Calculated properties

3C-SiC (F-43m), C on Si's site next to N on C's site, 3C polytype, charge 0, spin 1/2, about C3v symmetry, nucleus: Si with 4 C at 1.87 to 1.91 Å, 2.66 Å from the atom with the most spin, mean of 3 alike / DFT-HSE06 (remark: the isotropic part lacks core polarization) / A_iso(²⁹Si) -46.5 MHz / anisotropic ²⁹Si hyperfine constant b (A∥ = a + 2b) -2.99 MHz
Si, Pt–S complex (Pt_{Si}–S_{Si}), charge 0, spin 1, about C3v symmetry, nucleus: Si with 4 Si at 2.36 Å, 5.94 Å from the atom with the most spin, mean of 6 alike / PBEsol on HSE06 geometries (remark: the ground state is unsure; a mean over unlike nuclei or directions; not a gapped ground state in this method; sensitive to the k-mesh; rough, as it's sensitive to the k-mesh; the isotropic part lacks core polarization) / A_iso(²⁹Si) -13.3 MHz / anisotropic ²⁹Si hyperfine constant b (A∥ = a + 2b) -1.23 MHz
zinc-blende Si0.5Ge0.5, Co-for-Si substitution (Co_{Si}), an ordered alloy, charge 0, spin 1/2, about C3v symmetry, nucleus: Si with 4 Ge at 2.39 to 2.40 Å, 7.84 Å from the atom with the most spin, mean of 3 alike / PBEsol on HSE06 geometries (remark: another electronic state than HSE06's; may be spin-contaminated; the isotropic part lacks core polarization) / A_iso(²⁹Si) -4.98 MHz / anisotropic ²⁹Si hyperfine constant b (A∥ = a + 2b) -1.07 MHz
β-N4Si3 (P6_3/m, no. 176), Mg–O complex (Mg_{Si}–O_{i}), charge -1, spin 1/2, about Cs symmetry, nucleus: Si with 4 N at 1.71 to 1.79 Å, 2.5 Å from the atom with the most spin, mean of 2 alike / r²SCAN on HSE06 geometries (remark: the isotropic part lacks core polarization) / A_iso(²⁹Si) -1.79 MHz / anisotropic ²⁹Si hyperfine constant b (A∥ = a + 2b) -2.27 MHz
α-quartz SiO2 (P3221), C on O's site next to interstitial Na, charge 0, spin 1/2, about C1 symmetry, nucleus: Si with 3 O at 1.60 to 1.65 Å and 1 C at 1.85 Å, part of the defect, 1.85 Å from the atom with the most spin / PBEsol on HSE06 geometries (remark: the isotropic part lacks core polarization) / A_iso(²⁹Si) 37.6 MHz / anisotropic ²⁹Si hyperfine constant b (A∥ = a + 2b) -1.20 MHz